Simulation summary

When Tl2O (P-3m1) is calculated with r2SCAN+rVV10, the magnetic moment is 0.00 μB/atom. We ran r2SCAN on Nb3C2S2 (P-3m1) and found that its magnetic moment is 0.00 μB/atom. When Mo3WBa2P4 (P4_2/mcm) is calculated with PBE, the magnetic moment is 0.00 μB/atom. We ran r2SCAN+rVV10 on orthorhombic AlAgO2 and found that its magnetic moment is 0.00 μB/atom. When V2ThSi2 (I4/mmm) is calculated with r2SCAN, the magnetic moment is 0.00 μB/atom. When Ba2ZnAsN (P21/m) is calculated with r2SCAN, the magnetic moment is 0.00 μB/atom. We ran optB86b-vdW on LiCsO (Cmce) and found that its magnetic moment is 0.00 μB/atom. When TlCuI2 (I4/mcm) is calculated with HSE06+D3, the magnetic moment is 0.00 μB/atom. We ran r2SCAN on Cs2SiF6 (Fm-3m) and found that its magnetic moment is 0.00 μB/atom. When Ni2TmGe2 (I4/mmm) is calculated with PBEsol (remark: 4f moments left out), the magnetic moment is 0.00 μB/atom. We ran r2SCAN on CuLaAs2 (Fmm2) and found that its magnetic moment is 0.00 μB/atom. We ran vdW-DF3-opt2 on SrSeF (Cmce) and found that its magnetic moment is 0.00 μB/atom. When Pd2Mg2Ac (I4/mmm) is calculated with r2SCAN, the magnetic moment is 0.00 μB/atom. We ran r2SCAN+rVV10 on chalcopyrite FeCuS2 and found that its magnetic moment is 0.00 μB/atom. We ran r2SCAN on LiI·H2O (Amm2) and found that its magnetic moment is 0.00 μB/atom. When Au2AgTh (P6_3/mmc) is calculated with r2SCAN, the magnetic moment is 0.00 μB/atom. We ran r2SCAN on RbSnTeCl (Pmn21) and found that its magnetic moment is 0.00 μB/atom. We ran r2SCAN on Ni2TbB6 (Cmmm) (remark: 4f moments left out) and found that its magnetic moment is 0.00 μB/atom. When Ti2CdC (P63/mmc) is calculated with r2SCAN+rVV10, the magnetic moment is 0.00 μB/atom. When Cs2GeCl6 (Fm-3m) is calculated with r2SCAN+rVV10, the magnetic moment is 0.00 μB/atom. We ran r2SCAN+rVV10 on BiZnBaSb (I4/mmm) and found that its magnetic moment is 0.00 μB/atom. We ran PBE on Rh2SrGe2 (I4/mmm) and found that its magnetic moment is 0.00 μB/atom. We ran PBE on SnAgSr (Pnma) and found that its magnetic moment is 0.00 μB/atom. When Zn2B3O6 (I-43m) is calculated with r2SCAN, the magnetic moment is 0.00 μB/atom.